First-principles data

We ran r2SCAN+rVV10 on a tetragonal P4mm KNbO₃(001) ferroelectric capacitor with Pd(001) electrodes under short-circuit boundary conditions (17 cation planes thick, ending in KO, fcc Pd strained to fit the film, abrupt single-domain model, at the interface that the polarization points away from) (remark: not checked against measurements) and found that its N_contacts/A for O(film)–Pd(electrode) is 6.3 per nm², its length of the shortest contact between oxygen in the film and palladium in the electrode is 1.98 Å, its average O(film)–Pd(electrode) contact distance is 1.98 Å, its N_contacts/A for K(film)–Pd(electrode) is 31.7 per nm², its length of the shortest contact between potassium in the film and palladium in the electrode is 2.72 Å and its average K(film)–Pd(electrode) contact distance is 3.45 Å.